{"formula": "LaLuO3 in its perovskite form", "case": "(111) film at 0% biaxial strain, space group Pnma, pseudocubic axes a ≤ b ≤ c, single domain at 0 K and fixed strain", "xc": "r2SCAN+rVV10 with its own Born charges and ε∞", "remark": "not checked against measurements", "static dielectric constant along a": 26.8, "b-axis static dielectric constant": 26.8, "static dielectric constant along c": 34.1}